First-principles data

tungsten niobium vanadium oxide (W2NbVO8) in Cmm2, No. 35 | DFT (r2SCAN) | net magnetization: 0.2 μB/atom
scandium ruthenium germanide (ScRuGe) in P-62m, No. 189 | DFT (LDA) | density of states within about 0.2 eV of the Fermi energy: 0.306 states/eV per atom